Calculated properties

- amorphous SiO2 film surface with an areal OH density of 4.1/nm², reaction [C2H3O2]* + HfCp(NMe2)3 → NMe2* + [C2H3O2]Hf(C5H5)(NMe2)2 (HfCp(NMe2)3 = (cyclopentadienyl)tris(dimethylamido)hafnium) at a full inhibitor layer of acetic acid (bound by AcOH + OH* → C2H3O2* + H2O; 3.4 per nm²), less one molecule per cell,, lateral cell area 1.45 nm², under 10 Pa of gas: transition-state theory on ωB97M-V//r²SCAN+rVV10 (remark: not checked against measurements; an unconfirmed saddle; one patch of a glass that a learned potential made; the slab has a lower form; with estimated vibrations) log10 of the rate constant of the reaction from the adsorbed state in s⁻¹ (250 °C) -0.9